First-principles data

With PET-MAD-S 1.6+D3(BJ) (machine-learned potential), we obtain for CsC (space group Pnma) an energy of formation of 0.13 eV/atom.
With DFT (PBEsol), we obtain for Ba2S5O (space group C2) (remark: doubtful: it relaxed to a cell whose proportions differ from the given one's by over 8%) an energy of formation of -1.09 eV/atom.
Calculations on Sr2Ca2FePtO8 (space group Amm2) with DFT (PBEsol) yield an energy of formation of -2.16 eV/atom.
Calculations on HgGaTeI (space group P3m1) with mBEEF (remark: doubtful: it includes the strain energy of another functional's geometry) yield an energy of formation of -0.39 eV/atom.
With MACE-MPA-0 (machine-learned potential), we obtain for Y4O2I3Br (space group Cm) (remark: doubtful: it includes the strain energy of another functional's geometry) an energy of formation of -2.16 eV/atom.
Calculations on La4PoTe3 (space group Pm-3m) with AM05+SOC (remark: doubtful: it includes the strain energy of another functional's geometry) yield an energy of formation of -1.44 eV/atom.
Calculations on Ti6Mo3WRh2 (space group I4mm) with DFT (r2SCAN) yield an energy of formation of -0.35 eV/atom.
Calculations on ordered Mg0.25Cd0.75Se (space group P-43m) with DFT (r2SCAN) yield an energy of formation of -0.93 eV/atom.
Calculations on TiCuGeSi (space group P4/nmm) with DFT (PBEsol) yield an energy of formation of -0.48 eV/atom.
Calculations on Sn2SbAsSTe4 (space group C2/m) with r2SCAN+rVV10 (remark: doubtful: it includes the strain energy of another functional's geometry) yield an energy of formation of -0.18 eV/atom.
With SCAN, we obtain for SrMg5O6 (space group C2/m) (remark: doubtful: it includes the strain energy of another functional's geometry) an energy of formation of -2.90 eV/atom.
Calculations on Li5AgV2S6Se2 (space group Cm) with DFT (PBEsol) yield an energy of formation of -0.94 eV/atom.
Calculations on ZrNbRuC (space group P-6m2) with r2SCAN+SOC (remark: doubtful: it includes the strain energy of another functional's geometry) yield an energy of formation of -0.49 eV/atom.
With PET-MAD-S 1.6 (machine-learned potential), we obtain for ordered Al1.5Ga0.5Se3 (space group Cm) an energy of formation of -0.92 eV/atom.
Calculations on YZr5Zn6 (space group Immm) with WC (remark: doubtful: it includes the strain energy of another functional's geometry) yield an energy of formation of -0.25 eV/atom.
Calculations on Ti3VMo4Pd4 (space group I4mm) with r2SCAN-L yield an energy of formation of -0.33 eV/atom.